{"formula": "GaS (0001) on a cubic HfO₂ (111) substrate, coincidence cell 2", "xc": "r2SCAN+rVV10", "work of interfacial separation [J/m2]": 0.285, "shortest interatomic distance across the interface [Å]": 3.08, "interface dipole potential [eV]": -0.0891}
{"formula": "Pnma HfSi(210) on P21/c HfO2(10-1)", "xc": "r2SCAN+rVV10", "shortest interatomic distance across the interface [Å]": 2.03, "interface dipole potential [eV]": 0.485}
{"formula": "Pt₂B (0001) on a Li₃Sb (111) substrate", "xc": "r2SCAN+rVV10", "shortest interatomic distance across the interface [Å]": 2.37, "interface dipole potential [eV]": 2.83}
{"formula": "GaP0.5Sb0.5/AlP on GaAs0.605P0.395(110)", "xc": "HSE06+SOC", "band offset CBM(AlP) − CBM(GaP₀.₅Sb₀.₅) [eV]": -0.0660, "band offset VBM(GaP₀.₅Sb₀.₅) − VBM(AlP) [eV]": 1.50, "calculated bandgap of GaP₀.₅Sb₀.₅ [eV]": 0.706, "calculated bandgap of AlP [eV]": 2.14}
{"formula": "Sr (0001) on a HgIn (01-12) substrate", "xc": "r2SCAN+rVV10", "work of interfacial separation [J/m2]": 1.54, "shortest interatomic distance across the interface [Å]": 3.17, "contact potential [eV]": -1.21}
{"formula": "monolayer WTe₂ stacked on monolayer PtTe₂", "xc": "r2SCAN+rVV10 with HSE06 band edges", "band offset CBM(WTe₂) − CBM(PtTe₂) [eV]": 0.227}
{"formula": "Ta₁₂Ni₁₁B₁₀", "sg": "P-6m2, no. 187", "xc": "revTPSS", "volumetric mass density [g/cm3]": 12.78, "DOS at E_F [per eV per atom]": 0.47}
{"formula": "Ti₅Si₃ (10-10)/t-HfO₂ (100), coincidence cell 2", "xc": "r2SCAN+rVV10 with HSE06 band edges", "remark": "this method failed a lab check: a barrier's change between two metals on one substrate", "n-type Schottky barrier height [eV]": 1.36, "p-type Schottky barrier height [eV]": 4.95}
{"formula": "NaF (100) on a MgV₂O₆ (001) substrate, coincidence cell 2", "xc": "r2SCAN+rVV10", "work of interfacial separation [J/m2]": 0.383, "shortest interatomic distance across the interface [Å]": 2.04, "interface dipole potential [eV]": -1.26}
{"formula": "ScNbO₄ (110)/cubic CdS (110) heterostructure", "xc": "r2SCAN+rVV10 with HSE06 band edges", "band offset VBM(ScNbO₄) − VBM(CdS) [eV]": -1.71, "band offset CBM(ScNbO₄) − CBM(CdS) [eV]": 1.31}
{"formula": "ZnCr₂O₄ (111) on a WSe₂ (0001) substrate", "xc": "r2SCAN+rVV10", "work of interfacial separation [J/m2]": 0.253, "shortest interatomic distance across the interface [Å]": 2.80, "interface dipole potential [eV]": 0.249}
{"formula": "P-3m1 Ta2C(0001) on F-43m BP(111)B, fit 2", "xc": "r2SCAN+rVV10 with HSE06 band edges", "remark": "this method failed a lab check: a barrier's change between two metals on one substrate", "n-type Schottky barrier height [eV]": 1.44, "p-type Schottky barrier height [eV]": 0.506}
{"formula": "R-3m CdCl2(0001) on F-43m ZnSe(111)B, fit 2", "xc": "r2SCAN+rVV10", "work of interfacial separation [J/m2]": 0.327, "shortest interatomic distance across the interface [Å]": 2.40, "interface dipole potential [eV]": -0.770}
{"formula": "YCuSn", "sg": "P6₃mc, no. 186", "xc": "r2SCAN+rVV10", "volumetric mass density [g/cm3]": 7.07, "ΔE vs. competing phases [meV/atom]": -73, "cohesive energy (E_coh) [eV per atom]": 4.68, "DOS at E_F [per eV per atom]": 0.12}
{"formula": "TiN (100) on a Ni₂Si (001) substrate", "xc": "r2SCAN+rVV10", "work of interfacial separation [J/m2]": 2.26, "shortest interatomic distance across the interface [Å]": 1.86, "contact potential [eV]": -1.85}
{"formula": "Pt (111) on a Nb₄AlC₃ (0001) substrate, coincidence cell 2", "xc": "r2SCAN+rVV10", "work of interfacial separation [J/m2]": 5.64, "shortest interatomic distance across the interface [Å]": 2.55, "contact potential [eV]": 1.30}